According to DFT-PBEsol, CoFe$_2$Pd (space group P3m1) has a ρ of 9.461 g/cm3, an average nearest-neighbor distance ⟨d$_{NN}$⟩ of 2.493 angstrom, a lattice parameter a of 2.609 angstrom, a cell parameter along the c axis of 8.247 angstrom and a mean bond length between the Pd site and its 12 nearest neighbours of 2.621 angstrom.
According to MS2, beta1-trinickel silicide has an average v$_F$ of 1.795 10⁵ m/s.
At the SCAN level, a sheet of SnO2 shows an electron affinity (EA) of 5.41 eV.
According to B3LYP, Zn$_3$STe$_2$ (space group I$\bar{4}$m2) has a theoretical smallest direct gap of 2.188 eV.
At the DFT-r2SCAN level, nickel bromide (NiBr$_2$) (space group P$\bar{3}$m1) (starting from the octahedral 1T polytype) (remark: doubtful: it includes the strain energy of another functional's geometry) shows a formation energy per atom of -0.82 eV atom⁻¹. As measured, it has a formation enthalpy of -212 kJ/mol (CdI2 type).
According to DFT-r2SCAN, ordered AlP$_{0.5}$As$_{0.5}$ (space group R3m) (+2.4% (0001) biaxial strain) has a V/N of 22.5 A^3/atom.
According to DFT-r2SCAN, InZnKH$_6$ (space group P$\bar{6}$m2) has a theoretical smallest direct gap of 2.249 eV.
According to SevenNet-l3i5 (machine-learned potential), SnFe$_4$Ti$_2$C (space group P4/mmm) (under 10 GPa pressure) (remark: doubtful: it relaxed to a cell whose proportions differ from the given one's by over 8%; without LO-TO splitting) has a maximum zone-center phonon frequency (no LO-TO splitting) of 322 cm^-1.